Simulation summary

Formula; Symmetry; Method; net moment μ_net with unconstrained spin directions [μB per formula unit]
Ba2Fe2O5; Ama2; r2SCAN, by a search for non-collinear orders; 0.00
cubic Ba₃SrHf₂Re₂O₁₂; Pn3̄m; r2SCAN, by a search for non-collinear orders; 0.00
Na3FeSc2Ir2O9; R3m; r2SCAN, by a search for non-collinear orders; 0.00
rhombohedral SrBiMnFeO₆; R3; r2SCAN+U, by a search for non-collinear orders; 8.00
trigonal NaFe₃Zr₂O₉; P3̄c1; r2SCAN, by a search for non-collinear orders; 0.00
monoclinic CsBi₅Fe₆O₁₇; C2; r2SCAN+rVV10, by a search for non-collinear orders; 0.00
cubic Na₄Sr₄Ti₃GeRu₄O₂₄; P4̄3m; r2SCAN, by a search for non-collinear orders; 0.00
MnInGaAlO6; P1; r2SCAN, by a search for non-collinear orders; 0.00
YCu3GaTc3O12; R-3; r2SCAN+U, by a search for non-collinear orders; 2.68
trigonal SrTiIrO₆; P312; r2SCAN, by a search for non-collinear orders; 0.00
hexagonal FeInO₃; -; r2SCAN+U, by a search for non-collinear orders; 0.00
monoclinic Mg₃MnFe₄Mo₄O₁₆; P2; r2SCAN+U, by a search for non-collinear orders; 6.04
rhombohedral Ba₂Hg₆ScCr₃Os₄O₂₄; R3̄; r2SCAN+rVV10, by a search for non-collinear orders; 3.68
KFeO2; Pna21; r2SCAN+U, by a search for non-collinear orders; 0.00
Fe3RhO6; Ia-3; r2SCAN+U, by a search for non-collinear orders; 0.00
tetragonal Ca₂Cu₅CoO₈; P4̄m2; r2SCAN+U, by a search for non-collinear orders; 0.00
tetragonal Mn₄Ge; I4/m; r2SCAN, by a search for non-collinear orders; 0.00
cubic FeI; F4̄3m; r2SCAN+U+rVV10, by a search for non-collinear orders; 0.00